First-principles data

crystal, symmetry, theory, result
HfIrPt, Cmcm, r²SCAN, ε_2 at 3 eV excluding the intraband (Drude) term 20; ε_2 at 5 eV excluding the intraband (Drude) term 15
Zr3Ta2Ga3, P6_3/mcm, r²SCAN, ε_2 at 0.5 eV excluding the intraband (Drude) term 35; ε_2 at 0.75 eV excluding the intraband (Drude) term 28; ε_2 at 1 eV excluding the intraband (Drude) term 28; ε_2 at 1.25 eV excluding the intraband (Drude) term 26; ε_2 at 1.5 eV excluding the intraband (Drude) term 26; ε_2 at 2 eV excluding the intraband (Drude) term 26
Sc2Co3Sn, P6_3/mmc, r²SCAN, ε_2 at 0.5 eV excluding the intraband (Drude) term 46; ε_2 at 0.75 eV excluding the intraband (Drude) term 43; ε_2 at 1 eV excluding the intraband (Drude) term 44; ε_2 at 1.25 eV excluding the intraband (Drude) term 35; ε_2 at 1.5 eV excluding the intraband (Drude) term 27; ε_2 at 2 eV excluding the intraband (Drude) term 22
Sr3ZnAl4, Pmmn, r²SCAN, ε_2 at 3 eV excluding the intraband (Drude) term 13; ε_2 at 5 eV excluding the intraband (Drude) term 4.0
MgIr2Si2, I4/mmm, r²SCAN, ε_2 at 3 eV excluding the intraband (Drude) term 12; ε_2 at 5 eV excluding the intraband (Drude) term 5.8
FeRuAlSi, F-43m, r²SCAN, ε_2 at 3 eV excluding the intraband (Drude) term 14; ε_2 at 5 eV excluding the intraband (Drude) term 6.4
Rh3AuGa2, P4/mmm, r²SCAN, ε_2 at 0.5 eV excluding the intraband (Drude) term 38; ε_2 at 0.75 eV excluding the intraband (Drude) term 27; ε_2 at 1 eV excluding the intraband (Drude) term 25; ε_2 at 1.25 eV excluding the intraband (Drude) term 28; ε_2 at 1.5 eV excluding the intraband (Drude) term 24; ε_2 at 2 eV excluding the intraband (Drude) term 19
TaRh5In4, P4/mmm, r²SCAN, ε_2 at 0.5 eV excluding the intraband (Drude) term 71; ε_2 at 0.75 eV excluding the intraband (Drude) term 37; ε_2 at 1 eV excluding the intraband (Drude) term 23; ε_2 at 1.25 eV excluding the intraband (Drude) term 19; ε_2 at 1.5 eV excluding the intraband (Drude) term 18; ε_2 at 2 eV excluding the intraband (Drude) term 16
V6NiIr, Pm-3, r²SCAN, ε_2 at 3 eV excluding the intraband (Drude) term 19; ε_2 at 5 eV excluding the intraband (Drude) term 9.4
TiNbSn, P63/mmc, r²SCAN, ε_2 at 0.5 eV excluding the intraband (Drude) term 38; ε_2 at 0.75 eV excluding the intraband (Drude) term 37; ε_2 at 1 eV excluding the intraband (Drude) term 36; ε_2 at 1.25 eV excluding the intraband (Drude) term 31; ε_2 at 1.5 eV excluding the intraband (Drude) term 29; ε_2 at 2 eV excluding the intraband (Drude) term 22
MgGa12Al6, R-3m, r²SCAN, ε_2 at 3 eV excluding the intraband (Drude) term 10; ε_2 at 5 eV excluding the intraband (Drude) term 2.4
CaMgAl, Imma, r²SCAN, ε_2 at 0.5 eV excluding the intraband (Drude) term 62; ε_2 at 0.75 eV excluding the intraband (Drude) term 46; ε_2 at 1 eV excluding the intraband (Drude) term 33; ε_2 at 1.25 eV excluding the intraband (Drude) term 24; ε_2 at 1.5 eV excluding the intraband (Drude) term 16; ε_2 at 2 eV excluding the intraband (Drude) term 14
LaAg7Zn5, Imm2, r²SCAN, ε_2 at 3 eV excluding the intraband (Drude) term 6.0; ε_2 at 5 eV excluding the intraband (Drude) term 5.2
BaCa2Cu, Cmcm, r²SCAN, ε_2 at 3 eV excluding the intraband (Drude) term 3.5; ε_2 at 5 eV excluding the intraband (Drude) term 2.7
EuRh2, Fd-3m, r²SCAN, ε_2 at 3 eV excluding the intraband (Drude) term 12; ε_2 at 5 eV excluding the intraband (Drude) term 7.7
LaY2Mg3RhIr2, Amm2, r²SCAN, ε_2 at 3 eV excluding the intraband (Drude) term 15; ε_2 at 5 eV excluding the intraband (Drude) term 6.5
BaCaPt2Sn4, Amm2, r²SCAN, ε_2 at 0.5 eV excluding the intraband (Drude) term 31; ε_2 at 0.75 eV excluding the intraband (Drude) term 31; ε_2 at 1 eV excluding the intraband (Drude) term 21; ε_2 at 1.25 eV excluding the intraband (Drude) term 15; ε_2 at 1.5 eV excluding the intraband (Drude) term 14; ε_2 at 2 eV excluding the intraband (Drude) term 14
La3Hf2N6, I4/mmm, r²SCAN, ε_2 at 3 eV excluding the intraband (Drude) term 4.0; ε_2 at 5 eV excluding the intraband (Drude) term 8.8
Sc3Pt4Al7, C2/m, r²SCAN, ε_2 at 3 eV excluding the intraband (Drude) term 12; ε_2 at 5 eV excluding the intraband (Drude) term 8.5
Y2Rh3In, P-3m1, r²SCAN, ε_2 at 0.5 eV excluding the intraband (Drude) term 97; ε_2 at 0.75 eV excluding the intraband (Drude) term 59; ε_2 at 1 eV excluding the intraband (Drude) term 42; ε_2 at 1.25 eV excluding the intraband (Drude) term 27; ε_2 at 1.5 eV excluding the intraband (Drude) term 20; ε_2 at 2 eV excluding the intraband (Drude) term 12
Pt8AuB5, C2/m, r²SCAN, ε_2 at 3 eV excluding the intraband (Drude) term 16; ε_2 at 5 eV excluding the intraband (Drude) term 11
Ti3NbZn2, P4/mmm, r²SCAN, ε_2 at 3 eV excluding the intraband (Drude) term 13; ε_2 at 5 eV excluding the intraband (Drude) term 8.6
CoNiGa2, P4/mmm, r²SCAN, ε_2 at 0.5 eV excluding the intraband (Drude) term 8.8; ε_2 at 0.75 eV excluding the intraband (Drude) term 7.6; ε_2 at 1 eV excluding the intraband (Drude) term 8.4; ε_2 at 1.25 eV excluding the intraband (Drude) term 8.6; ε_2 at 1.5 eV excluding the intraband (Drude) term 11; ε_2 at 2 eV excluding the intraband (Drude) term 13
ZnAl2, I4/mmm, r²SCAN, ε_2 at 3 eV excluding the intraband (Drude) term 9.0; ε_2 at 5 eV excluding the intraband (Drude) term 1.4
Sr2Au4InSi3, P-4m2, r²SCAN, ε_2 at 3 eV excluding the intraband (Drude) term 10; ε_2 at 5 eV excluding the intraband (Drude) term 6.0
Cu2Au3Al2, Immm, r²SCAN, ε_2 at 3 eV excluding the intraband (Drude) term 11; ε_2 at 5 eV excluding the intraband (Drude) term 5.3
CsCl-type YbRu, -, r²SCAN, ε_2 at 0.5 eV excluding the intraband (Drude) term 46; ε_2 at 0.75 eV excluding the intraband (Drude) term 46; ε_2 at 1 eV excluding the intraband (Drude) term 30; ε_2 at 1.25 eV excluding the intraband (Drude) term 9.7; ε_2 at 1.5 eV excluding the intraband (Drude) term 9.4; ε_2 at 2 eV excluding the intraband (Drude) term 12
ordered Mg0.5Zn0.5Al7, Amm2, r²SCAN, ε_2 at 3 eV excluding the intraband (Drude) term 4.4; ε_2 at 5 eV excluding the intraband (Drude) term 1.0
Zr2RuGe2, C2/m, r²SCAN, ε_2 at 0.5 eV excluding the intraband (Drude) term 40; ε_2 at 0.75 eV excluding the intraband (Drude) term 42; ε_2 at 1 eV excluding the intraband (Drude) term 29; ε_2 at 1.25 eV excluding the intraband (Drude) term 23; ε_2 at 1.5 eV excluding the intraband (Drude) term 20; ε_2 at 2 eV excluding the intraband (Drude) term 21
SrAl(PO4)2, P-3m1, r²SCAN, ε_2 at 3 eV excluding the intraband (Drude) term 0.08; ε_2 at 5 eV excluding the intraband (Drude) term 0.01
Rh6Ga5Al, Immm, r²SCAN, ε_2 at 3 eV excluding the intraband (Drude) term 12; ε_2 at 5 eV excluding the intraband (Drude) term 4.9
LaYGa2, Amm2, r²SCAN, ε_2 at 0.5 eV excluding the intraband (Drude) term 31; ε_2 at 0.75 eV excluding the intraband (Drude) term 27; ε_2 at 1 eV excluding the intraband (Drude) term 32; ε_2 at 1.25 eV excluding the intraband (Drude) term 22; ε_2 at 1.5 eV excluding the intraband (Drude) term 18; ε_2 at 2 eV excluding the intraband (Drude) term 19